At the a mean-field microkinetic model on r2SCAN+rVV10//rev-vdW-DF2 (worse than guessing on published processes) level, thermal ALD of Ru on Ru(0001) using Ru(TMM)(p-cymene) followed by N$_{2}$H$_{4}$ (doses: 10 Pa for 2 s then 100 Pa for 10 s, with 5 s purges, cymene: p-cymene, tmm: trimethylenemethane) (remark: this model missed its lab check; the model has no sink for the precursor's carbon, so any that stays limits growth; no growth of Ru, with solid C favoured; that may be false, as this functional puts deposition too far uphill) shows a net Ru growth per cycle (100 °C) of 0.00 atoms/nm², a net Ru growth per cycle (200 °C) of 0.00 atoms/nm² and a net Ru growth per cycle (300 °C) of 0.00 atoms/nm².